Simulation summary

* TiVMoZn in P4mm, #99: DFT (r2SCAN) real part of the dielectric constant at a wavelength of 633 nm 4.1, imaginary permittivity ε″ at 633 nm 32
* Sr2AuSn in P21/m, #11: DFT (r2SCAN) real part of the dielectric constant at a wavelength of 633 nm -3.5, imaginary permittivity ε″ at 633 nm 14
* LaPd4Au in Cmmm, #65: DFT (r2SCAN) real part of the dielectric constant at a wavelength of 633 nm -2.4, imaginary permittivity ε″ at 633 nm 26
* Pd5AgGa3 in P63/mcm, #193: DFT (r2SCAN) real part of the dielectric constant at a wavelength of 633 nm -6.7, imaginary permittivity ε″ at 633 nm 12
* V4Ru5Pd in P4/mmm, #123: DFT (r2SCAN) real part of the dielectric constant at a wavelength of 633 nm 3.7, imaginary permittivity ε″ at 633 nm 43
* V-phase Mg2Cu6Al5: DFT (r2SCAN) real part of the dielectric constant at a wavelength of 633 nm 0.29, imaginary permittivity ε″ at 633 nm 28
* Sr3Ca4Ag4 in Immm: DFT (r2SCAN) real part of the dielectric constant at a wavelength of 633 nm -10, imaginary permittivity ε″ at 633 nm 5.7
* Pt8Al2Si in C2/m, #12: DFT (r2SCAN) real part of the dielectric constant at a wavelength of 633 nm -3.0, imaginary permittivity ε″ at 633 nm 22
* Pt2TaGa in P63/mmc, #194: DFT (r2SCAN) real part of the dielectric constant at a wavelength of 633 nm 16, imaginary permittivity ε″ at 633 nm 9.3
* Sc6RhZn2 in Immm: DFT (r2SCAN) real part of the dielectric constant at a wavelength of 633 nm -3.1, imaginary permittivity ε″ at 633 nm 22
* VFeIrGa in F-43m, #216: DFT (r2SCAN) real part of the dielectric constant at a wavelength of 633 nm 4.3, imaginary permittivity ε″ at 633 nm 29
* YNi2Ir3 in P6/mmm, #191: DFT (r2SCAN) real part of the dielectric constant at a wavelength of 633 nm -12, imaginary permittivity ε″ at 633 nm 30
* Mg4PdAg5 in C2/m, #12: DFT (r2SCAN) real part of the dielectric constant at a wavelength of 633 nm -14, imaginary permittivity ε″ at 633 nm 4.1
* Mo3Se4 in R-3, #148: DFT (r2SCAN) real part of the dielectric constant at a wavelength of 633 nm 15, imaginary permittivity ε″ at 633 nm 13
* Sc5MgCu4 in P4/mmm: DFT (r2SCAN) real part of the dielectric constant at a wavelength of 633 nm -4.3, imaginary permittivity ε″ at 633 nm 9.9
* AgNi2Te3 in P-3m1, #164: DFT (r2SCAN) real part of the dielectric constant at a wavelength of 633 nm -3.0, imaginary permittivity ε″ at 633 nm 23
* CaAu2SnGe in P4/nmm: DFT (r2SCAN) real part of the dielectric constant at a wavelength of 633 nm -0.82, imaginary permittivity ε″ at 633 nm 10
* TaW2Mo in F-43m, #216: DFT (r2SCAN) real part of the dielectric constant at a wavelength of 633 nm -3.6, imaginary permittivity ε″ at 633 nm 21
* BaPdBi in P-6m2, #187: r²SCAN+rVV10 real part of the dielectric constant at a wavelength of 633 nm 0.71, imaginary permittivity ε″ at 633 nm 15
* Ni2Pd in Fd-3m, #227: DFT (r2SCAN) real part of the dielectric constant at a wavelength of 633 nm -5.4, imaginary permittivity ε″ at 633 nm 22
* IrPd2Sb6 in P-31m, #162: DFT (r2SCAN) real part of the dielectric constant at a wavelength of 633 nm 5.1, imaginary permittivity ε″ at 633 nm 34
* Ba2Zn4SnSi3 in P-4m2, #115: DFT (r2SCAN) real part of the dielectric constant at a wavelength of 633 nm 10, imaginary permittivity ε″ at 633 nm 19
* TiTaMnRh in P4mm, #99: DFT (r2SCAN) real part of the dielectric constant at a wavelength of 633 nm 9.2, imaginary permittivity ε″ at 633 nm 22
* LaMg3Ag4 in R-3m: DFT (r2SCAN) real part of the dielectric constant at a wavelength of 633 nm -11, imaginary permittivity ε″ at 633 nm 14
* YAgZn17 in R3m: DFT (r2SCAN) real part of the dielectric constant at a wavelength of 633 nm -11, imaginary permittivity ε″ at 633 nm 31
* Rh2Zn3Ga2 in C2/m, #12: DFT (r2SCAN) real part of the dielectric constant at a wavelength of 633 nm 6.3, imaginary permittivity ε″ at 633 nm 16
* Ca2Rh2GeSi in P4mm: DFT (r2SCAN) real part of the dielectric constant at a wavelength of 633 nm 3.0, imaginary permittivity ε″ at 633 nm 14
* Sr2RhPdAl4 in Amm2: DFT (r2SCAN) real part of the dielectric constant at a wavelength of 633 nm -5.6, imaginary permittivity ε″ at 633 nm 8.4
* Au3InGaSb in P21/m, #11: DFT (r2SCAN) real part of the dielectric constant at a wavelength of 633 nm -25, imaginary permittivity ε″ at 633 nm 22
* Nb3MnGa2C2 in P3m1, #156: DFT (r2SCAN) real part of the dielectric constant at a wavelength of 633 nm 6.6, imaginary permittivity ε″ at 633 nm 21
* Ti4Ir5Al in P4/mmm, #123: DFT (r2SCAN) real part of the dielectric constant at a wavelength of 633 nm 12, imaginary permittivity ε″ at 633 nm 15
* Pd6Ag5Zn in Cmmm: DFT (r2SCAN) real part of the dielectric constant at a wavelength of 633 nm -4.5, imaginary permittivity ε″ at 633 nm 18